{"formula": "Hf2Zr2C3N", "sg": "R-3m", "case": "neutral N interstitial, 32-atom cell, from the pure elements", "xc": "PBE", "remark": "doubtful: it includes the strain energy of another functional's geometry", "defect formation energy [eV]": 2.98}
{"formula": "Ge₃AsP₂", "case": "isolated sheet", "xc": "PBE", "formation energy per atom [eV per atom]": -0.02}
{"formula": "LiFeAs", "sg": "P4/nmm", "case": "(100) surface, 5.7 Å film", "xc": "PBE", "density of states within about 0.2 eV of the Fermi energy [states/eV per atom]": 0.615, "spin polarization near E_F [%]": -20.88, "maximum site-projected spin moment [μB]": 1.775}
{"formula": "CrB-type YGe", "xc": "SCAN", "remark": "doubtful: it includes the strain energy of another functional's geometry", "formation energy per atom [eV per atom]": -1.00}